Mg2Pd2Ag3Au9 [#5] by PBEsol -> electronic density of states near the Fermi level (within about 0.4 eV) 0.335 states/eV per atom, mixing energy relative to MgPdAu6 and MgPdAg6 in the I4/mmm structure -10.39 meV/atom
Ba2MgF6 [I4/mmm], (100) surface, 8.0 Å film by optPBE-vdW (remark: doubtful: it includes the strain energy of another functional's geometry) -> surface energy γ 0.65 J/m^2
LaIr2SnSb [#129] by HSE06 -> calculated band gap 0.00 eV
La4In3 [R-3] by LDA (remark: doubtful: it includes the strain energy of another functional's geometry) -> E_f -0.45 eV/atom
Ag4In5(100) slab [#12], 15.0 Å thick film by LDA -> work function 4.38 eV
ordered SnS1.25Te0.75 [#156], neutral vacancy on the tin sublattice (site 1 of 4), 36-atom supercell, elemental reference states by PET-OMat-S (machine-learned potential) (remark: doubtful: it includes the strain energy of another functional's geometry) -> E_f 3.93 eV
Au3Ag2Sn3 [P63/mcm], (11-20) surface, 8.2 Å film by WC -> calculated band gap 0.00 eV
NiPtBi2(11-20) slab [#164], 6.4 Å thick film by PBEsol -> work function 4.50 eV
CsCuAs [P-1] by optB86b-vdW -> calculated band gap 0.00 eV
Mg3RhCu2In3, (10-10) film, about 13 Å thick (on the ordered crystal's own axes) by r2SCAN -> work function 4.11 eV
OII-hafnium oxide, copper substituting for hafnium, substitution level 1/16 by r2SCAN+D3(BJ)-ATM (remark: doubtful) -> cell spin magnetic moment 1 μB, largest atomic spin magnetic moment 0.926 μB
GdBiSO2 [#8] by MACE-MPA-0 (machine-learned potential) -> G_Hill 19.14 GPa, Hill Young's modulus EH 51.75 GPa, highest zone-center phonon frequency of the computed cell 474.6 cm-1, Poisson's ratio νH in the Hill approximation 0.352, longitudinal sound speed in the polycrystalline material 3.500 km/s, transverse sound velocity vt of the polycrystalline aggregate 1.672 km/s
Pt7Cu [#225], gallium substituting for copper, substitution level 1/4 by MACE-MPA-0 (machine-learned potential) -> ΔE_sub -1.19 eV
LaY2Ga3N6 [C2] by PBEsol -> effective mass of electrons 0.62 mₑ
Ca6AuSb2(10-10) slab [#189], 21.3 Å thick film by PBEsol (remark: doubtful: the k-mesh, or the interpolation on it, may be too coarse) -> electronic density of states near the Fermi level (within about 0.2 eV) 0.358 states/eV per atom
La4YGa5 [P4/mmm], (110) surface, 5.2 Å film by PBEsol (remark: doubtful) -> electronic density of states near the Fermi level (within about 0.2 eV) 0.687 states/eV per atom
LiScAuAl(110) slab [#216], 9.0 Å thick film by HSE06 -> calculated band gap 0.00 eV
HfAu5(100) slab [#12], 17.6 Å thick film by PBEsol (remark: doubtful) -> electronic density of states near the Fermi level (within about 0.2 eV) 0.451 states/eV per atom
Ge2Te3 [#166], two-dimensional structure, 1-layer slab by LDA -> electronic density of states near the Fermi level (within about 0.2 eV) 0.573 states/eV per atom
YRh2Zn4(100) slab [#136], 14.7 Å thick film by HSE06 (remark: doubtful: it includes the strain energy of another functional's geometry) -> surface energy γ 1.51 J/m^2
SrAuZn2Sn [#107] by LDA (remark: doubtful: it includes the strain energy of another functional's geometry) -> E_f -0.46 eV/atom
ordered KPbAs0.5Sb0.5(11-20) slab [#156], 6.6 Å thick film by PBEsol -> ionization potential (IP) 3.40 eV
Pb2CdSnTe4 [#10] by HSE06 -> calculated electronic gap between occupied and empty levels 0.000 eV
Hf3Cu4Si2 [P-62m], (10-10) surface, 5.4 Å film by r2SCAN -> surface energy γ 2.44 J/m^2
ordered HfSe1.5Te0.5 [#10], neutral vacancy on the selenium sublattice (site 3 of 3), 24-atom supercell, elemental reference states by HSE06+D3(BJ) (remark: doubtful: it includes the strain energy of another functional's geometry) -> E_f 4.68 eV
ordered HgGeP1.5As0.5 [#5] by HSE06 -> cell volume per atom 23.0 Å^3/atom
ZrRhGa [#38] by LDA -> electronic density of states near the Fermi level (within about 0.4 eV) 0.744 states/eV per atom
PbSn4S5 [#79] by MS1 -> effective mass of electrons 0.21 mₑ
LaScO2 [#12] by MACE-MPA-0 (machine-learned potential) -> cell volume per atom 19.7 Å^3/atom
Sr6CuAg5Zn6 [#189] by r2SCAN -> E_f -0.17 eV/atom
Hf2TaS4Se2 [#12], two-dimensional structure, 1-layer slab by r2SCAN+SOC -> calculated band gap 0.00 eV
ordered Ga0.25Al0.75Sb0.25P0.25As0.5 [#38] by PET-OMat-S (machine-learned potential) -> bulk modulus K 63 GPa